Calculated properties

crystal & system & functional & remark & E_seg(Ge) vs. slab center, negative means segregation is favored [eV per Ge] \\
\hline
slab model of the orthorhombic Pca21 ZrO2 (010) surface (free-standing, 6 cation layers) & polar axis c, 2 by 1 supercell, bare, Ge_Zr doping at 1 per 54 Å² cell, dopants in the subsurface cation layer & PBEsol on r2SCAN+rVV10 geometries & the same calculation in r2SCAN+rVV10 missed its lab check & -0.325 \\